Computed values

With DFT-r2SCAN, we obtain for TiAgPt2 (space group P-6m2) an energy of formation of -0.45 eV per atom. Calculations on TiRuNiAl (space group #99) with DFT-PBEsol yield a volume of 13.1 Å³ per atom.